Calculated properties

o-hafnium oxide [Pca2_1, orthorhombic], N replacing O (NO), O site type: 3 × Hf at mean 2.10 Å, spin polarization 1 μB at q = +2 and 0 μB at q = +1, metastable minimum used for q = +2 by HSE06 hybrid DFT → ΔQ (+2/+1) 3.21 amu^½ Å, largest single-atom relaxation between charge states +2 and +1 0.24 Å